Calculated properties

crystal, system, functional, remark, "Et − Ev (+2/0), 4H-SiC [eV]"
a regular C-C bond with added 2 H near the interface of SiO2 on the polar faces of 4H-SiC (model 4), "1.1 Å into the 4H-SiC from interface 1, the Si face, (0001), of 4H-SiC against SiO2", HSE06, one site in one model; the defect moves or rebonds away from this site; this method missed its lab check, 0.42